{"compound": "amorphous mixed oxide of indium, gallium and zinc in the atomic proportions 1:4:1", "system": "Zn atom (bonded to 4 O; 3.91 Å from the defect) at an O vacancy holding one H (charge -1; as H on metal; the missing O was bonded to 2 Ga and 1 Zn; nearest metals Ga at 1.5 Å, Ga at 1.5 Å, Zn at 2.1 Å, Zn at 3.5 Å and Zn at 3.6 Å)", "method": "r2SCAN", "remark": "not checked against measurements; a learned potential made the glass; metals trap two of the electrons, and in HSE06 such forms are almost never as stable as charge +1; without the cell's charged background, about 0.2 eV higher per unit of positive charge; with the core hole its sign may differ", "initial-state Zn 1s core-level binding energy shift relative to the Zn average in the defect-free film [eV]": -0.38, "change in the atom's initial-state Zn 1s binding energy on introducing the defect [eV]": -0.10}
{"compound": "amorphous In-Ga-Zn oxide (In:Ga:Zn = 4:1:1)", "system": "Zn atom (bonded to 4 O; 3.85 Å from the defect) at an O vacancy holding one H (charge +1; as H on metal; the missing O was bonded to 3 In and 1 Zn; nearest metals In at 2.2 Å, In at 2.3 Å, Zn at 2.5 Å, In at 2.6 Å and Ga at 3.3 Å)", "method": "r2SCAN", "remark": "not checked against measurements; a learned potential made the glass; without the cell's charged background, about 0.2 eV higher per unit of positive charge; with the core hole its sign may differ", "initial-state Zn 1s core-level binding energy shift relative to the Zn average in the defect-free film [eV]": 0.23, "change in the atom's initial-state Zn 1s binding energy on introducing the defect [eV]": 0.24}
{"compound": "amorphous Ga-Zn-O with Ga:Zn = 1:1", "system": "Zn atom (bonded to 5 O; 3.53 Å from the defect) at interstitial H (charge -1; as H on metal; nearest metals Zn at 1.6 Å, Zn at 1.8 Å, Ga at 3.1 Å, Ga at 3.2 Å and Zn at 3.3 Å)", "method": "r2SCAN", "remark": "not checked against measurements; a learned potential made the glass; usually not the lowest form at this charge; without the cell's charged background, about 0.2 eV higher per unit of positive charge; with the core hole its sign may differ", "initial-state Zn 1s core-level binding energy shift relative to the Zn average in the defect-free film [eV]": -0.24, "change in the atom's initial-state Zn 1s binding energy on introducing the defect [eV]": -0.05}
{"compound": "amorphous Ga-Zn-O with Ga:Zn = 5:1", "system": "Zn atom (bonded to 4 O; 3.65 Å from the defect) at an O vacancy holding one H (charge +1; as H on metal; the missing O was bonded to 3 Ga; nearest metals Ga at 1.8 Å, Ga at 2.3 Å, Ga at 3.1 Å, Zn at 3.1 Å and Ga at 3.5 Å)", "method": "r2SCAN", "remark": "not checked against measurements; a learned potential made the glass; without the cell's charged background, about 0.2 eV higher per unit of positive charge; with the core hole its sign may differ", "initial-state Zn 1s core-level binding energy shift relative to the Zn average in the defect-free film [eV]": -0.07, "change in the atom's initial-state Zn 1s binding energy on introducing the defect [eV]": 0.00}
{"compound": "amorphous mixed oxide of indium, gallium and zinc in the atomic proportions 1:1:4", "system": "Zn atom (bonded to 5 O; 3.44 Å from the defect) at an O vacancy with one H 3.8 Å away (charge -1; as H on metal; the missing O was bonded to 1 In, 1 Ga and 2 Zn; the metals nearest to the vacant site are Zn at 1.6 Å, In at 1.6 Å, Zn at 2.1 Å, Zn at 2.4 Å and Ga at 2.9 Å)", "method": "r2SCAN", "remark": "not checked against measurements; a learned potential made the glass; it may ionize in a larger cell; metals trap two of the electrons, and in HSE06 such forms are almost never as stable as charge +1; without the cell's charged background, about 0.2 eV higher per unit of positive charge; with the core hole its sign may differ", "initial-state Zn 1s core-level binding energy shift relative to the Zn average in the defect-free film [eV]": -0.01, "change in the atom's initial-state Zn 1s binding energy on introducing the defect [eV]": 0.08}
{"compound": "amorphous Ga-Zn-O with Ga:Zn = 1:5", "system": "Zn atom (bonded to 4 O; 3.60 Å from the defect) at an O vacancy holding one H (charge +1; as H on metal; the missing O was bonded to 1 Ga and 2 Zn; nearest metals Ga at 1.8 Å, Zn at 1.9 Å, Zn at 2.4 Å, Zn at 3.3 Å and Zn at 3.6 Å)", "method": "r2SCAN", "remark": "not checked against measurements; a learned potential made the glass; without the cell's charged background, about 0.2 eV higher per unit of positive charge; with the core hole its sign may differ", "initial-state Zn 1s core-level binding energy shift relative to the Zn average in the defect-free film [eV]": 0.47, "change in the atom's initial-state Zn 1s binding energy on introducing the defect [eV]": 0.14}
{"compound": "amorphous In-Ga-Zn oxide (In:Ga:Zn = 2:1:3)", "system": "Zn atom (neighbours O at 1.98, 1.99 and 2.00 Å; H at 1.61 Å; nearest metal Zn at 2.71 Å; 1.61 Å from the defect) at interstitial H (charge -1; as H on metal; nearest metals Zn at 1.6 Å, In at 1.9 Å, In at 3.1 Å, In at 3.3 Å and Zn at 3.5 Å)", "method": "r2SCAN", "remark": "not checked against measurements; a learned potential made the glass; usually not the lowest form at this charge; without the cell's charged background, about 0.2 eV higher per unit of positive charge; with the core hole its sign may differ", "initial-state Zn 1s core-level binding energy shift relative to the Zn average in the defect-free film [eV]": 0.45, "change in the atom's initial-state Zn 1s binding energy on introducing the defect [eV]": 0.40}
{"compound": "amorphous In-Zn-O with In:Zn = 2:1", "system": "Zn atom (bonded to 4 O; 3.34 Å from the defect) at an O vacancy holding two H (charge 0; as two H on metals; the missing O was bonded to 4 In; nearest metals In at 2.1 Å, In at 2.3 Å, In at 2.4 Å, In at 2.8 Å and Zn at 3.7 Å)", "method": "r2SCAN", "remark": "not checked against measurements; a learned potential made the glass; with the core hole its sign may differ", "initial-state Zn 1s core-level binding energy shift relative to the Zn average in the defect-free film [eV]": 0.13, "change in the atom's initial-state Zn 1s binding energy on introducing the defect [eV]": -0.04}
{"compound": "amorphous mixed oxide of indium, gallium and zinc in the atomic proportions 1:2:1", "system": "Zn atom (bonded to 4 O; 3.20 Å from the defect) at an O vacancy holding one H (charge +1; as H on metal; the missing O was bonded to 2 Ga and 1 Zn; nearest metals Ga at 1.7 Å, Zn at 2.2 Å, Ga at 2.9 Å, Ga at 3.0 Å and Zn at 3.3 Å)", "method": "r2SCAN", "remark": "not checked against measurements; a learned potential made the glass; includes a lasting rearrangement of the glass; without the cell's charged background, about 0.2 eV higher per unit of positive charge; with the core hole its sign may differ", "initial-state Zn 1s core-level binding energy shift relative to the Zn average in the defect-free film [eV]": 0.13, "change in the atom's initial-state Zn 1s binding energy on introducing the defect [eV]": 0.46}
{"compound": "amorphous Ga-Zn-O with Ga:Zn = 1:2", "system": "Zn atom (bonded to 4 O; 3.96 Å from the defect) at interstitial H (charge -1; as a hydroxyl; nearest metals Zn at 2.2 Å, Zn at 2.4 Å, Zn at 2.4 Å, Zn at 2.5 Å and Zn at 2.6 Å)", "method": "r2SCAN", "remark": "not checked against measurements; a learned potential made the glass; metals trap two of the electrons, and in HSE06 such forms are almost never as stable as charge +1; includes a lasting rearrangement of the glass; without the cell's charged background, about 0.2 eV higher per unit of positive charge; with the core hole its sign may differ", "initial-state Zn 1s core-level binding energy shift relative to the Zn average in the defect-free film [eV]": 0.03, "change in the atom's initial-state Zn 1s binding energy on introducing the defect [eV]": -0.06}
{"compound": "amorphous mixed oxide of indium, gallium and zinc in the atomic proportions 1:3:6", "system": "Zn atom (bonded to 4 O; 3.19 Å from the defect) at interstitial H (charge +1; as a hydroxyl; nearest metals Ga at 2.4 Å, Ga at 2.5 Å, Zn at 2.6 Å, Zn at 2.7 Å and Ga at 2.9 Å)", "method": "r2SCAN", "remark": "not checked against measurements; a learned potential made the glass; without the cell's charged background, about 0.2 eV higher per unit of positive charge; with the core hole its sign may differ", "initial-state Zn 1s core-level binding energy shift relative to the Zn average in the defect-free film [eV]": -0.05, "change in the atom's initial-state Zn 1s binding energy on introducing the defect [eV]": 0.18}
{"compound": "amorphous Ga-Zn-O with Ga:Zn = 2:1", "system": "Zn atom (bonded to 4 O; 3.72 Å from the defect) at an O vacancy (charge 0; the missing O was bonded to 2 Ga and 1 Zn; nearest metals Ga at 1.5 Å, Ga at 1.7 Å, Zn at 2.6 Å, Zn at 3.2 Å and Ga at 3.6 Å)", "method": "r2SCAN", "remark": "not checked against measurements; a learned potential made the glass; with the core hole its sign may differ", "initial-state Zn 1s core-level binding energy shift relative to the Zn average in the defect-free film [eV]": -0.35, "change in the atom's initial-state Zn 1s binding energy on introducing the defect [eV]": 0.09}